Simulation summary

harmonic transition-state theory on RPBE//rev-vdW-DF2 gives the reaction Al(C2H5)3* → Al(C2H5)2* + C2H5* on Al-terminated γ-TiAl(110) precovered with 17.5 F per nm² (1.37 nm² cell) (remark: the surface itself rearranges; the layer has a lower arrangement that the search missed; the barrier may be too high, as the path starts above the reactants' lowest state; the search may have missed a lower arrangement of the layer; may include a further rebuilding of the surface; may be too fast, as any rise to the separated fragments isn't counted) a log10(k_f/s⁻¹) at 200 °C of 2.0, a log10(k_f/s⁻¹) at 300 °C of 3.8 and a log10(k_f/s⁻¹) at 400 °C of 5.0.

rev-vdW-DF2 predicts that an ordered monolayer of the phosphonic acid C4H11O3P (R-PO(OH)2 → RPO3H* + H*, R = butyl, H* on a surface anion) on bare AlN(10-10) surface (4.32 molecules per nm², 2 per cell) (remark: protons moved, so the layer isn't quite the equation's product; the molecules pull a cation off the surface, and may etch it) has a number of gauche defects in the tails of 0 per cell, a mean number of adsorbate–substrate bonds of 3 per molecule and a mean molecule–substrate oxygen–aluminum bond distance of 1.84 Å.

PBEsol on r2SCAN geometries predicts that La diffusing by the vacancy mechanism in cubic Au [Fm-3m, no. 225] (on Au's site, paired with a vacancy of Au) (remark: the same calculation in r2SCAN missed its lab check on differences between solutes) has an intrinsic diffusion activation energy (equilibrium vacancies) of 0.76 eV and a Q at fixed vacancy concentration of 0.10 eV.

LAK on r2SCAN geometries predicts that an O atom (bonded to 1 Ga and 3 Zn; 3.87 Å from the defect) at an O vacancy with one H 2.6 Å away (charge -1; as H on metal; the missing O was bonded to 1 Ga and 2 Zn; the metals nearest to the vacant site are Zn at 1.4 Å, Zn at 1.5 Å, Zn at 1.8 Å, Ga at 2.5 Å and Zn at 2.9 Å) in a-Ga-Zn-O (cation ratio Ga:Zn = 1:5) (remark: such values missed their lab check; a learned potential made the glass; it may ionize in a larger cell; metals trap two of the electrons, and in HSE06 such forms are almost never as stable as charge +1) has a ¹⁷O quadrupolar coupling constant C_Q of 2.92 MHz.

rev-vdW-DF2 gives SiCl4* → SiCl3* + Cl* on Si-terminated tetragonal WSi2(112) with 14.5 preadsorbed Si atoms/nm² (1.24 nm² cell) (remark: this method missed its lab check on clean surfaces' barriers; the search may have missed a lower arrangement of the layer; the saddle is mainly another motion than the bond's breaking; the clean surface's value is doubtful; it binds differently on the clean surface) an E_TS(covered) − E_TS(clean), both relative to the gas phase of -0.02 eV.

DFT (r2SCAN) gives Li on Mg's site next to Sc on Mg's site in MgO [Fm-3m] (charge 0) a mean Bader charge per atom for 2 O atoms lying 1.5 Å from the defect center of -1.58 e, a mean Bader charge on the 2 O atoms in the lower-valued of 2 groups at 2.6 Å from the defect centre of -1.66 e, an average Bader charge of 2 O atoms 2.6 Å from the defect center (higher-valued of 2 types at that distance) of -1.60 e, a mean Bader charge per atom for 2 O atoms lying 3.3 Å from the defect center of -1.66 e, a mean Bader charge per atom for 2 O atoms lying 3.4 Å from the defect center of -1.61 e and a mean Bader charge per atom for 3 Mg atoms lying 3.8 Å from the defect center of 1.67 e.

ωB97X-D3(BJ) gives the saddle point for the gas-phase SiHCl(OCH3)2 + CH3OH → SiH(OCH3)3 + HCl protonolysis reaction (singlet path) a r(H–Cl) for the bond being formed of 1.90 Å and a Mayer bond order of the incipient H···Cl bond of 0.24.

r2SCAN+rVV10//rev-vdW-DF2 gives the dissociation of adsorbed SiCl2F2 into adsorbed SiClF2 and adsorbed Cl on the Si-terminated (021) surface of ZrSi2 (c < a < b setting) (remark: not checked against measurements) a reaction energy E_rxn, non-interacting separate adsorbates of -1.61 eV.